First-principles data

Compound & Case & Theory & Remark & Result \\
\hline
tetragonal (P42/nmc) HfO2 with Ce on 6.25% of the cation sites & clamped to the polar phase's (111) plane at +3% biaxial strain, in its own lowest orientation, one quasi-random Hf30Ce2O64 cell & PBEsol & the same calculation in r2SCAN+rVV10 missed its lab check; the tetragonal cell is distorted, and is tetragonal only on average & average clamped static dielectric constant 26.2; static relative permittivity perpendicular to the film plane, strain held fixed, 4-fold axis inclined about 55° to the normal 24.3; lowest principal static κ at fixed strain 20.6; intermediate principal static κ at fixed strain 28.2; largest principal low-frequency dielectric constant, clamped (fixed strain) 29.7 \\
erbium-doped tetragonal ZrO2 (space group P42/nmc) with Er on 6.25% of its cation sites and compensating vacancies on 1.56% of its O sites & Zr30Er2O63 SQS supercell, one configuration, matched to the polar phase's (001) plane at 0% biaxial strain, own lowest-energy orientation & LDA & the same calculation in r2SCAN+rVV10 missed its lab check & average clamped static dielectric constant 40.6; static ε_zz at fixed strain, z along the film normal and the fourfold axis normal to z 50.3; lowest principal static κ at fixed strain 21.6; intermediate principal static κ at fixed strain 47.1; largest principal low-frequency dielectric constant, clamped (fixed strain) 53.2 \\
tetragonal (P42/nmc) Hf0.5Zr0.5O2 with Si on 6.25% of the cation sites & clamped to the polar phase's (001) plane at -1% biaxial strain, in its own lowest orientation, one quasi-random Hf15Zr15Si2O64 cell & LDA & the same calculation in r2SCAN+rVV10 missed its lab check; the tetragonal cell is distorted, and is tetragonal only on average & average clamped static dielectric constant 42.2; static ε_zz at fixed strain, z along the film normal and the fourfold axis normal to z 45.4; lowest principal static κ at fixed strain 19.0; intermediate principal static κ at fixed strain 33.7; largest principal low-frequency dielectric constant, clamped (fixed strain) 73.8 \\
Ba-doped m-ZrO2 (P21/c), 3.12 cat% Ba, with 1.56% compensating O vacancies & Zr31BaO63 SQS supercell, one configuration, matched to the polar phase's (111) plane at +2% biaxial strain, own lowest-energy orientation & LDA & not checked against measurements & average clamped static dielectric constant 20.9; static ε^S_33 in the film frame, long axis at ~55° and twofold axis at ~55° to the film normal, normal within the obtuse monoclinic angle 21.8; mean optical dielectric constant 5.44; lowest principal static κ at fixed strain 18.0; intermediate principal static κ at fixed strain 22.0; largest principal low-frequency dielectric constant, clamped (fixed strain) 22.8 \\
Ba-doped m-Hf0.5Zr0.5O2 (P21/c), 6.25 cat% Ba, with 3.12% compensating O vacancies & Hf15Zr15Ba2O62 SQS supercell, one configuration, matched to the polar phase's (001) plane at +2% biaxial strain, own lowest-energy orientation & PBEsol & not checked against measurements & average clamped static dielectric constant 19.7; ε_r,⊥ (static, clamped), long axis and twofold axis in the film's plane 21.8; mean optical dielectric constant 5.06; lowest principal static κ at fixed strain 16.9; intermediate principal static κ at fixed strain 20.3; largest principal low-frequency dielectric constant, clamped (fixed strain) 21.9 \\
Si-doped tetragonal ZrO2 (P42/nmc) with 6.25% of the cation sites substituted & Zr30Si2O64 SQS supercell, one configuration, matched to the polar phase's (111) plane at -1% biaxial strain, own lowest-energy orientation & r2SCAN & the same calculation in r2SCAN+rVV10 missed its lab check; the tetragonal cell is distorted, and is tetragonal only on average; functionals disagree widely & average clamped static dielectric constant 98.9; static relative permittivity perpendicular to the film plane, strain held fixed, 4-fold axis inclined about 55° to the normal 131.7; lowest principal static κ at fixed strain 19.6; intermediate principal static κ at fixed strain 48.5; largest principal low-frequency dielectric constant, clamped (fixed strain) 228.5 \\
polar Pca2₁ phase of ZrO2 with 12.5 cat.% Ce & (111)-oriented film at -2% biaxial strain, single Zr28Ce4O64 special quasirandom structure & r2SCAN+rVV10 & not checked against measurements & average clamped static dielectric constant 27.6; static dielectric constant normal to the film at fixed strain 28.4; mean optical dielectric constant 5.31; static dielectric constant for E ∥ a (long axis), clamped cell 22.4; clamped static relative permittivity along b 27.4; polar-axis (c) static dielectric constant, strain-clamped 32.9 \\
m-phase ZrO2 (P21/c), Si dopant at 6.25% of cation sites, non-charge-compensated O vacancies at 3.12% of O sites & stress-free, Zr30Si2O62 SQS supercell, one configuration & HSE06 & not checked against measurements & average clamped static dielectric constant 19.8; mean optical dielectric constant 4.80; lowest principal static κ at fixed strain 16.3; intermediate principal static κ at fixed strain 19.4; largest principal low-frequency dielectric constant, clamped (fixed strain) 23.6 \\